DFT results

Q: What does DD-RSH-CAM give for Pd on Ge's site in zinc-blende GeSi (F-43m) (remark: a further charge may be stable)?
A: The highest thermodynamically stable charge state is 0.00 e.

Q: What does DD-RSH-CAM give for H on As's site in zinc-blende AlAs (F-43m)?
A: The highest thermodynamically stable charge state is 2 e.

Q: What does DFT-HSE06 give for substitutional Y on the Mo site in freestanding 2H-MoS<sub>2</sub> monolayer (remark: a further charge may be stable)?
A: The q<sub>max</sub> (stable charge states) is 0.00 e and the lowest stable charge state is -2 e.

Q: What does r²SCAN with HSE06 band edges give for Ge on Si's site in Si2ON2 (Cmc21)?
A: The highest thermodynamically stable charge state is 0.00 e and the minimum stable charge state is -2 e.

Task: estimate the r²SCAN+rVV10 with HSE06 band edges result for the chlorine interstitial in 1T-hafnium(IV) sulfide (#164) (remark: a lower state may be missing; the guest may have taken a host atom's site).
Answer: highest thermodynamically stable charge state 1 e

Q: What does DFT-HSE06 give for interstitial Na in Pb2ZrTiO6 (R3m) (remark: a lower state may be missing; a further charge may be stable; this method missed its lab check)?
A: The highest thermodynamically stable charge state is 1 e and the minimum stable charge state is 0.00 e.

Q: What does r²SCAN with HSE06 band edges give for the silver interstitial in ordered Ge<sub>0.25</sub>Si<sub>0.75</sub> (#115) (an ordered alloy) (remark: a lower state may be missing; this method missed its lab check)?
A: The highest thermodynamically stable charge state is 1 e and the minimum stable charge state is 0.00 e.

Q: What does DD-RSH-CAM give for an iodine dopant on a selenium site in 2H-tungsten(IV) selenide (#194) (remark: a further charge may be stable; this method missed its lab check)?
A: The highest thermodynamically stable charge state is 1 e and the minimum stable charge state is 0.00 e.

Task: estimate the DFT-HSE06 result for a niobium dopant on a gallium site in monoclinic gallium sesquioxide (on the 4i site with 6 O neighbours at a mean 2.00 Å) (remark: a lower state may be missing; a further charge may be stable).
Answer: highest thermodynamically stable charge state 2 e and minimum stable charge state 0.00 e

Q: What does DFT-HSE06 give for Cr on Sc's site in ScAl7N8 (Cm) (an ordered alloy) (remark: this method missed its lab check)?
A: The highest thermodynamically stable charge state is 2 e.

Q: What does DFT-HSE06 give for a silver dopant on a hafnium site in ferroelectric orthorhombic hafnium(IV) oxide (remark: the carriers may be the host's own; a charge may not be stable)?
A: The highest thermodynamically stable charge state is 1 e.

Q: What does DD-RSH-CAM give for the aluminum interstitial in cassiterite (tin(IV) oxide) (remark: a further charge may be stable; a lower state may be missing; this method missed its lab check)?
A: The highest thermodynamically stable charge state is 3 e and the minimum stable charge state is 0.00 e.

Task: estimate the DFT-HSE06 result for Zr on B's site in zinc-blende BP (F-43m) (remark: this method missed its lab check).
Answer: highest thermodynamically stable charge state 1 e and minimum stable charge state 0.00 e

Task: estimate the DFT-HSE06 result for an erbium dopant on a hafnium site in ordered Hf<sub>0.5</sub>Zr<sub>0.5</sub>O<sub>2</sub> (#65) (remark: a lower state may be missing; the carriers may be the host's own; a charge may not be stable; a further charge may be stable; not checked against measurements).
Answer: highest thermodynamically stable charge state 1 e

Q: What does DFT-HSE06 give for Ge on Al's site in YAl3N4 (Cm) (an ordered alloy, on the 2a site with 4 N neighbours at a mean 1.96 Å) (remark: this method missed its lab check)?
A: The highest thermodynamically stable charge state is 1 e and the minimum stable charge state is -1 e.

Q: What does DFT-HSE06 give for interstitial Cr in 4H-SiC (P63mc) (remark: a lower state may be missing; this method missed its lab check)?
A: The highest thermodynamically stable charge state is 3 e and the minimum stable charge state is 0.00 e.

Task: estimate the DD-RSH-CAM result for an iron dopant on a gallium site in wurtzite gallium mononitride (remark: a charge may not be stable; this method missed its lab check).
Answer: highest thermodynamically stable charge state 1 e

Q: What does DD-RSH-CAM give for a calcium dopant on an aluminum site in α-aluminum(III) oxide (#167) (remark: a lower state may be missing; the carriers may be the host's own; a charge may not be stable; a further charge may be stable; this method missed its lab check)?
A: The highest thermodynamically stable charge state is 1 e.

Task: estimate the r²SCAN with HSE06 band edges result for the cobalt interstitial in rock-salt magnesium monoxide (remark: a lower state may be missing; a further charge may be stable).
Answer: highest thermodynamically stable charge state 3 e and minimum stable charge state -1 e

Task: estimate the DFT-HSE06 result for the nitrogen interstitial in wurtzite cadmium monosulfide (#186) (remark: a lower state may be missing; a charge may not be stable; this method missed its lab check).
Answer: highest thermodynamically stable charge state 2 e

Q: What does DFT-HSE06 give for a gallium dopant on a zirconium site in monoclinic zirconium(IV) oxide (remark: not checked against measurements)?
A: The highest thermodynamically stable charge state is 1 e and the minimum stable charge state is -1 e.

Task: estimate the DFT-HSE06 result for Pt on Cd's site in zinc-blende CdTe (F-43m).
Answer: highest thermodynamically stable charge state 1 e and minimum stable charge state -1 e

Task: estimate the DFT-HSE06 result for a fluorine dopant on an oxygen site in hafnon (hafnium(IV) silicate) (remark: this method missed its lab check).
Answer: highest thermodynamically stable charge state 1 e and minimum stable charge state -1 e

Q: What does r²SCAN with HSE06 band edges give for Ge on Ba's site in tetragonal BaTiO3 (P4mm) (remark: the perfect host is probably unstable at 0 K; a further charge may be stable)?
A: The highest thermodynamically stable charge state is 2 e and the minimum stable charge state is 0.00 e.

Task: estimate the DFT-HSE06 result for a barium dopant on a tungsten site in tungstenite (tungsten(IV) sulfide) (#194).
Answer: highest thermodynamically stable charge state 0.00 e and minimum stable charge state -2 e

Task: estimate the r²SCAN+rVV10 with HSE06 band edges result for a zirconium dopant on an antimony site in rhombohedral diantimony tritelluride (#166) (remark: a further charge may be stable; this method missed its lab check).
Answer: highest thermodynamically stable charge state 1 e and minimum stable charge state 0.00 e

Task: estimate the DFT-HSE06 result for Ge on Zn's site in ZnInGaO4 (R3m) (remark: a further charge may be stable).
Answer: highest thermodynamically stable charge state 2 e and minimum stable charge state 0.00 e

Q: What does DFT-HSE06 give for Cr substituting for Mo adjacent to V_Se in free-standing monolayer 2H-MoSe<sub>2</sub>?
A: The q<sub>max</sub> (stable charge states) is 1 e and the lowest stable charge state is -1 e.

Q: What does DFT-HSE06 give for interstitial Zn in h-BN (P63/mmc) (remark: a lower state may be missing; this method missed its lab check)?
A: The highest thermodynamically stable charge state is 2 e and the minimum stable charge state is -1 e.

Q: What does DD-RSH-CAM give for a calcium dopant on a titanium site in rutile titanium(IV) oxide (remark: a further charge may be stable)?
A: The highest thermodynamically stable charge state is 0.00 e and the minimum stable charge state is -2 e.

Task: estimate the r²SCAN with HSE06 band edges result for the lithium interstitial in cubic lanthanum sesquioxide (remark: a lower state may be missing; a further charge may be stable).
Answer: highest thermodynamically stable charge state 1 e and minimum stable charge state 0.00 e

Q: What does DFT-HSE06 give for the copper interstitial in 2H-molybdenum(IV) telluride (remark: a lower state may be missing; this method missed its lab check)?
A: The highest thermodynamically stable charge state is 1 e and the minimum stable charge state is 0.00 e.